AgNbO$_{3}$/Pb$_{0.5}$Ca$_{0.5}$SnO$_{3}$ interface grown on SrTiO$_{3}$(001)
functional: a dielectric-dependent hybrid + spin-orbit coupling
valence band offset E$_{v}$(AgNbO3) − E$_{v}$(Pb0.5Ca0.5SnO3): -0.0657 eV
calculated bandgap of AgNbO$_{3}$: 2.18 eV
calculated bandgap of Pb0.5Ca0.5SnO3: 3.51 eV

InP$_{0.625}$As$_{0.375}$/Cd$_{0.8125}$Hg$_{0.1875}$Se interface grown on GaSb(110)
functional: HSE06 + spin-orbit coupling
valence band offset E$_{v}$(InP0.625As0.375) − E$_{v}$(Cd0.8125Hg0.1875Se): 0.441 eV
calculated bandgap of InP0.625As0.375: 0.579 eV
calculated bandgap of Cd0.8125Hg0.1875Se: 1.04 eV

PbGe$_{0.75}$Zr$_{0.25}$O$_{3}$/SrTiO$_{3}$ interface grown on AgNbO$_{3}$(001)
functional: a dielectric-dependent hybrid + spin-orbit coupling
valence band offset E$_{v}$(PbGe0.75Zr0.25O3) − E$_{v}$(SrTiO3): 0.495 eV
calculated bandgap of PbGe0.75Zr0.25O3: 3.25 eV
calculated bandgap of SrTiO$_{3}$: 3.44 eV

GaSb/Hg$_{0.375}$Cd$_{0.5}$Mg$_{0.125}$Se interface grown on GaSb(110)
functional: HSE06 + spin-orbit coupling
valence band offset E$_{v}$(GaSb) − E$_{v}$(Hg$_{0.375}$Cd$_{0.5}$Mg$_{0.125}$Se): 1.22 eV
calculated bandgap of GaSb: 0.593 eV
calculated bandgap of Hg$_{0.375}$Cd$_{0.5}$Mg$_{0.125}$Se: 0.923 eV